Calculations on HgCdSi2As4 in I-4, no. 82 with r²SCAN yield a mean electron effective mass of 0.06 electron masses.
With r2SCAN+D4, we obtain for SiI2 in R-3m, no. 166 a mean electron effective mass of 0.36 electron masses.